Simulation summary

| compound | space group | theory | result |
|---|---|---|---|
| ordered HgI1.5Cl0.5 | Pmm2 | r2SCAN+rVV10 | theoretical minimum direct band gap 1.26 eV; theoretical band gap with SOC 1.05 eV |
| BiF8KSn2 | P2/m | r2SCAN+rVV10 | Sn–F nearest-neighbor distance 2.10 Å; Bi–F nearest-neighbor distance 2.23 Å; K–F nearest-neighbor distance 2.62 Å |
| Ca2N4PuTi | P2/m | DFT-r2SCAN | average volume per atom 13 Å^3/atom |
| Al2MgPt2 | Pmmn | DFT-r2SCAN | interband imaginary permittivity ε″ at 3 eV 6.0; interband imaginary permittivity ε″ at 5 eV 6.0 |
| C14H16Ag2F6N6O8S2 | C2/m | r2SCAN+rVV10 | number of 2p electrons per nitrogen atom in filled states 3.2; centroid of the occupied N 2p PDOS (E_VBM = 0) -5.21 eV; number of 1s electrons per hydrogen atom in filled states 0.5; centroid of the occupied H 1s PDOS (E_VBM = 0) -7.04 eV; number of 3p electrons per sulfur atom in filled states 1.4; centroid of the occupied S 3p PDOS (E_VBM = 0) -7.60 eV |
| AtLaO2Sr | P2_1/m | r2SCAN+rVV10 | average Bader volume of Sr 19.0 Å^3; average Bader volume of La 22.0 Å^3; average Bader volume of O 17.1 Å^3; average Bader volume of At 56.9 Å^3 |
| Hf3TeCl7 | Cm | r2SCAN+rVV10 | hole DOS effective mass 7.2 mₑ; N_V (300 K) 4.8e+20 cm⁻³; separation of the two highest valence bands in the VBM spin channel 0.03 eV |
| Pt7Rh5 | P-1 | DFT-r2SCAN | mean atoms-in-molecules (AIM) charge on Rh 0.21 e; mean atoms-in-molecules (AIM) charge on Pt -0.15 e |
| LiMoNaO4 | Cmcm | DFT-r2SCAN | electron effective mass 8.10 mₑ |
| Fe3Li4Mn3O16Sb2 | P1 | DFT-HSE06 | theoretical minimum direct band gap 2.42 eV; theoretical band gap with SOC 2.42 eV |
| Cr2Na3O6V | C2/m | r2SCAN+U | Cr–O nearest-neighbor distance 2.00 Å; V–O nearest-neighbor distance 2.02 Å; Na–O nearest-neighbor distance 2.31 Å |
| C13H8Br3NO | P-1 | r2SCAN+rVV10 shifted to the HSE06 gap | refractive index at 589 nm for light polarized at 35° to a 1.63; index of refraction at 589 nm along a principal axis tilted 29° from b 2.06; refractive index n for 589 nm light polarised at 33° to the c axis 2.62 |